* IInS3Ta (Pc): r²SCAN+rVV10 (remark: the magnetic order is undecided) net magnetic moment μ 0.11 μ_B/atom
* AgFe2LiTe4 (I-42m): r²SCAN+rVV10 net magnetic moment μ 0.00 μ_B/atom
* Co4Si3Zn (R3): r2SCAN meta-GGA net magnetic moment μ 0.27 μ_B/atom
* AlI7MoRb (Cmc2_1): r²SCAN+rVV10 net magnetic moment μ 0.00 μ_B/atom